DFT results

Within r2SCAN+rVV10, C₉H₁₄N₃O₁₀S₃Sm (P1̄, No. 2) is found to have an electron effective mass at 20° from the a axis of 9.2 m_e, an electron m* at 24° relative to [110] of 11 m_e and a me* at 11° from the ab-plane normal of 22 m_e. Mg₆Pd₅Rh (Cmmm, No. 65) was studied in r2SCAN meta-GGA, where its ΔHf equals -0.70 eV atom⁻¹. AgMnS₄Zn₂ (I4̄2m, No. 121) was studied in r2SCAN meta-GGA, where its mean atoms-in-molecules (AIM) charge on Ag equals 0.46 e, its mean atoms-in-molecules (AIM) charge on Zn equals 0.96 e, its mean atoms-in-molecules (AIM) charge on Mn equals 1.26 e and its mean atoms-in-molecules (AIM) charge on S equals -0.91 e. Within r2SCAN+rVV10, KMgNpTe3 (P21/m) is found to have an electron effective mass m* of 1.30 m_e. Within r2SCAN meta-GGA, Hf₃IrNi₂ (Cmmm, No. 65) is found to have a reflectance trough wavelength of 440 nm and a R_min at the reflectivity dip of 38 %. Ba₂Cl₂NiO₁₀Te₄ (P1̄, No. 2) was studied in r2SCAN+U, where its magnitude of ms(Ni) with SOC equals 1.67 μB. Within r2SCAN + SOC, CsNO₃ (P3₁, No. 144) is found to have a magnitude of the valence-band spin splitting of 2 meV and a conduction band spin-splitting energy of 0.00 meV. Within r2SCAN meta-GGA, alpha-CNb₂ (Pnma, No. 62) is found to have a B0 of 238 GPa. Pt6AuSn (P4/mmm) was studied in r2SCAN meta-GGA, where its bare conduction-electron plasma energy Ep equals 5.19 eV, its smallest principal Drude plasma energy ħω_p equals 4.73 eV, its energy of the lowest plasmon mode equals 23.56 eV, its plasmonic figure of merit −ε′/ε″ at 633 nm equals 0.27, its solar absorptance at zero transmittance equals 33 % and its luminous transmittance T_lum for a 10 nm thin film equals 18 %. Within r2SCAN+rVV10, CN₂Tl₂ (P1̄, No. 2) is found to have an E_hull of 83 meV/atom, an energy of cohesion of 4.34 eV atom⁻¹, a mass density of 7.60 g/cm³ and a ΔHf (incl. SOC) of 0.115 eV atom⁻¹. Within r2SCAN meta-GGA, BaN₄Sr₂W (Pmn2₁, No. 31) is found to have a ΔHf of -1.12 eV atom⁻¹. Within r2SCAN+rVV10, AuCaSeTe₂Y (Cmcm, No. 63) is found to have a rate of change of the band gap with pressure of -29.9 meV/GPa, a calculated volume deformation potential of the band gap aV of 1.56 eV, a calculated logarithmic volume derivative of the minimum direct bandgap of 1.56 eV and a bulk modulus under hydrostatic loading of 52.2 GPa. Within r2SCAN+rVV10, Sn6Se5S (C2/m) is found to have a solar absorptance at zero transmittance of 42 %, a luminous transmittance T_lum for a 10 nm thin film of 10 %, a spectral width of the hyperbolic regime of 0.00 eV and a mean imaginary part of the interband dielectric function from 800 to 2500 nm of 21. Within r2SCAN+rVV10, K₃NpRb₂S₆ (C2/m, No. 12) is found to have an electric field gradient Vzz at Rb of 4.51 ×10²¹ V/m², an asymmetry parameter η of the Rb EFG tensor of 0.07, a Rb NQCC (absolute value) of 14.5 MHz and a highest Rb NQR frequency of 7.28 MHz. Within r2SCAN meta-GGA, Al₄Ni₅Zr (P4/mmm, No. 123) is found to have a Drude plasma energy ħΩ_p of 6.03 eV, an rms electron group velocity at EF of 5.56 ×10⁵ m/s, a ρλ of 8.07 ×10⁻¹⁶ Ω m², a minimum plasma energy ħω_p of 4.68 eV, a largest principal plasma frequency of 6.61 eV and a ρ0λ along the best axis of 6.86 ×10⁻¹⁶ Ω m². O₆PtTeZn (P3̄1c, No. 163) was studied in r2SCAN meta-GGA, where its bulk modulus divided by modulus of rigidity equals 2.33, its vl equals 5.45 km/s, its transverse acoustic velocity equals 2.85 km/s, its average sound velocity equals 3.18 km/s, its TD equals 423 K and its minimum lattice thermal conductivity κ_min equals 1.2 W/m·K. Na₂O₆TeU (R3, No. 146) was studied in HSE06 hybrid DFT, where its calculated direct gap Eg^dir equals 2.44 eV, its calculated SOC-corrected band gap equals 2.18 eV and its calculated spin-orbit-corrected direct band-gap energy equals 2.29 eV. Within r2SCAN meta-GGA, AgHf₂ (I4/mmm, No. 139) is found to have a reflectance trough wavelength of 570 nm and a R_min at the reflectivity dip of 46 %. Within r2SCAN meta-GGA, LiPdAlF6 (P-31c) is found to have a max. atomic-sphere spin moment ms of 1.48 μB, an average spin splitting in the highest 1 eV of occupied states of 0.002 eV, an average spin splitting in the lowest 1 eV of unoccupied states of 0.002 eV and a stabilization energy of the best altermagnetic state over the best competing magnetic state of 3.1 meV per magnetic atom. Within r2SCAN meta-GGA, AlCaLa (P6₃/mmc, No. 194) is found to have a ρ × λ (worst axis) of 278 ×10⁻¹⁶ Ω m². Within r2SCAN meta-GGA, MoTiZn₄ (F4̄3m, No. 216) is found to have a ΔHf of -0.15 eV atom⁻¹. Within r2SCAN meta-GGA, Ca₂In₃Ir₂Zn (Cm, No. 8) is found to have a number of electrons in occupied 5p states per In atom of 2.4 and an occupied In 5p band center relative to the Fermi level of -2.91 eV. AgGa₈Pd₂ (C2/m, No. 12) was studied in r2SCAN meta-GGA, where its ρ × λ (worst axis) equals 25.9 ×10⁻¹⁶ Ω m². BaMgSe₄Sr₂ (Cmcm, No. 63) was studied in r2SCAN+rVV10, where its Sr NQCC (absolute value) equals 18.5 MHz, its highest Sr NQR frequency equals 3.08 MHz, its electric field gradient Vzz at Mg equals 0.27 ×10²¹ V/m², its asymmetry parameter η of the Mg EFG tensor equals 0.88, its Mg NQCC (absolute value) equals 1.28 MHz and its highest Mg NQR frequency equals 0.345 MHz.